Computed values

formula & space group & functional & bulk elastic modulus [GPa] \\
\hline
Cd1 Li2 Si1 & No. 225 & rVV10 & 41 \\
Au6 Fe2 Ni1 & No. 12 & MACE-MPA-0 (machine-learned potential) & 139 \\
Mo6Ru7 & R-3m & PBEsol & 302 \\
C1 N2 O2 Y2 & No. 194 & r2SCAN & 130 \\
Cs1 Nb1 S2 & No. 187 & HSE06 & 75 \\
Li2Ta2SeTe3 & P3m1 & MACE-MPA-0 (machine-learned potential) & 56 \\
Ni1 Ru7 W2 & No. 156 & SevenNet-0 (machine-learned potential) & 268 \\
Ba1 O6 Rh1 Te1 & No. 149 & MACE-MPA-0 (machine-learned potential) & 86 \\
WTaSi4C6 & P3m1 & SevenNet-0 (machine-learned potential) & 209 \\
La4Ir3Cu & Pmm2 & PET-OMat-S (machine-learned potential) & 77 \\
Ga2 I6 Sn1 & No. 146 & SevenNet-0+D3(BJ) (machine-learned potential) & 14 \\
Ga1 Hf4 Se8 & No. 216 & PBEsol & 59 \\
B6 La1 Ni12 & No. 166 & r2SCAN & 202 \\
Ga3 N4 Sb1 & No. 8 & PET-OMat-S (machine-learned potential) & 69 \\
Ge2 Ni2 Ru5 Si2 & No. 156 & MACE-MPA-0 (machine-learned potential) & 221 \\
Nb1 O4 Zr1 & No. 47 & SevenNet-0 (machine-learned potential) & 200 \\